oxygen at the Σ5 (210)[001] symmetric tilt grain boundary in fcc iridium (solute coverage of one atom per 0.83 nm²) was studied in r²SCAN (remark: not checked against measurements; a lower, rearranged form isn't counted; the fracture surfaces are metastable), where its surface segregation energy from a substitutional site in bulk Ir, solute at its most stable site on either fracture surface (negative if bound) equals -4.19 eV.